Calculations on H2 In1 Rb1 (I4/m, no. 87) with r²SCAN yield a magnetization M of 0.00 Bohr magnetons per atom. Calculations on Cr3 Si1 Ti2 (P6₃/mmc, no. 194) with r²SCAN yield an elastic shear modulus of 74 GPa and a Young's modulus E of 197 GPa. With r²SCAN, we obtain for Al2 Gd1 La1 O6 (Pmn2₁, no. 31) a volumetric mass density of 6.95 g/cc, a decomposition energy ΔEd (compound minus competing phases) of 14 meV/atom and a cohesive energy Ec of 6.80 eV per atom. Calculations on Gd2O2(SO4) (C2/c) with r²SCAN yield a magnetization M of 0.00 Bohr magnetons per atom. With r²SCAN, we obtain for Hg1 Mn1 Se4 Sn1 (P222, no. 16) an enthalpy of formation of -0.50 eV per atom. With r²SCAN+rVV10, we obtain for Br8 C4 O4 Os3 (P1̄, no. 2) a magnetization M of 0.00 Bohr magnetons per atom. Calculations on F6 Mn1 Na3 (P1̄, no. 2) with r²SCAN+U (remark: the magnetic order is undecided) yield a max. atomic moment of 3.30 μB, a μ0M of 0.38 T and an energetic preference for ferromagnetism over the lowest-lying alternative ordering of 0.0 meV per magnetic atom. Calculations on KNaO (I-4) with r²SCANh yield a magnetization M of 0.00 Bohr magnetons per atom. Calculations on Sb2 Se1 Te2 (R3m, no. 160) (temperature: 300, doping: 20) with a relaxation time of 10 fs in r²SCAN with spin-orbit coupling yield a (S²σ)_max for electron doping (CRTA, τ = 10 fs, T = 300 K) of 1.5 μW/(cm K²) and a (S²σ)_max for hole doping (CRTA, τ = 10 fs, T = 300 K) of 9.1 μW/(cm K²). With r²SCAN, we obtain for F6 Th1 Tl2 (P6̄2m, no. 189) an enthalpy of formation of -3.35 eV per atom. With r²SCAN+rVV10, we obtain for Ga1 Mn1 O6 Sb2 (P1, no. 1) a volumetric mass density of 5.23 g/cc, a decomposition energy ΔEd (compound minus competing phases) of 46 meV/atom and a cohesive energy Ec of 4.67 eV per atom. With PBEsol, we obtain for Cu2VO3(PO4) (Cm) a volume per atom of 12.2 Å^3/atom. With r²SCAN, we obtain for Ag1 Cs2 F6 (Cmc2₁, no. 36) a volume per atom of 19.7 Å^3/atom. With r²SCAN, we obtain for Al2 Gd1 Lu1 (P4/mmm, no. 123) a max. atomic moment of 7.23 μB, a μ0M of 0.92 T, an abs(P(EF)) of 15 % and an energetic preference for ferromagnetism over the lowest-lying alternative ordering of 2 meV per magnetic atom. Calculations on Rh3 Zn5 (Cmmm, no. 65) with r²SCAN+rVV10 yield an elastic shear modulus of 55 GPa and a Young's modulus E of 149 GPa. Calculations on KRh2Te2 (I4/mmm) with r²SCAN yield a computed bandgap energy of 0.00 eV. Calculations on Cs1 O4 Ti1 Tl3 (P1, no. 1) with HSEsol yield a magnetization M of 0.00 Bohr magnetons per atom. Calculations on Lu2 O8 Ti1 W1 (P2, no. 3) with r²SCANh yield an enthalpy of formation of -3.31 eV per atom. Calculations on Cl6 Ni1 Pt1 (R3̄, no. 148) with r²SCAN+rVV10 yield a B0 of 51 GPa. Calculations on NiFeVO5 (C2/c) with r²SCAN+U yield a max. atomic moment of 3.96 μB, a μ0M of 0.00 T and an energetic preference for ferromagnetism over the lowest-lying alternative ordering of -77 meV per magnetic atom. With PBE, we obtain for B7 O12 P1 (P1, no. 1) a volumetric mass density of 0.84 g/cc, a decomposition energy ΔEd (compound minus competing phases) of 31 meV/atom and a cohesive energy Ec of 6.51 eV per atom. With r²SCAN, we obtain for B7 Re1 W1 (P3̄m1, no. 164) a magnetization M of 0.00 Bohr magnetons per atom. Calculations on Cu1 Ni2 O3 (I4/mmm, no. 139) with r²SCAN yield a volumetric mass density of 6.98 g/cc, a decomposition energy ΔEd (compound minus competing phases) of 80 meV/atom, a cohesive energy Ec of 4.57 eV per atom and a density of states at the Fermi level of 0.44 per eV per atom. With r²SCAN, we obtain for Ir1 Mn2 Ni1 (Pmmm, no. 47) a magnetization M of 0.00 Bohr magnetons per atom. With r²SCAN+U, we obtain for Al1 Co1 O3 (C2/m, no. 12) an elastic shear modulus of 105 GPa and a Young's modulus E of 270 GPa. With PBEsol, we obtain for Br6 K2 Sn1 (P1, no. 1) a volumetric mass density of 3.32 g/cc. As measured, Br6 K2 Sn1 (phase not stated) has a density of 3.783 g/cm³. Calculations on ordered Cs₀.₅K₀.₅CoO₂ (P1, no. 1) with r²SCAN yield an enthalpy of formation of -1.41 eV per atom. Calculations on Ag1 C4 Cu1 Rb2 (P3̄m1, no. 164) with HSE06 yield a computed bandgap energy of 3.75 eV. Calculations on F3 Na1 V1 (Cc, no. 9) with r²SCAN+U yield an enthalpy of formation of -2.93 eV per atom. Calculations on Os1 Th1 (P6₃/mmc, no. 194) with r²SCAN+rVV10 yield a magnetization M of 0.00 Bohr magnetons per atom. Calculations on Cl6 H8 N2 Ru1 (I4/mmm, no. 139) with r²SCAN+rVV10 yield a volume per atom of 13.5 Å^3/atom. Calculations on Bi1 Lu1 O6 Ra2 (Fm3̄m, no. 225) with r²SCAN+rVV10 yield an enthalpy of formation of -2.69 eV per atom.